Calculated properties

| Crystal | System | Functional | Remark | Mean Born effective charge of K along a [e] | Mean Born effective charge of K along b [e] | Mean Born effective charge of K along c [e] | Mean Born effective charge of Nb along a [e] | Mean Born effective charge of Nb along b [e] | Mean Born effective charge of Nb along c [e] |
|---|---|---|---|---|---|---|---|---|---|
| perovskite KNbO3 | (001) film at -1% biaxial strain, space group Cm, pseudocubic axes a ≤ b | PBEsol on r²SCAN+rVV10 geometries | not checked against measurements; functionals give different space groups | 1.15 | 1.15 | 1.19 | 8.65 | 8.65 | 7.04 |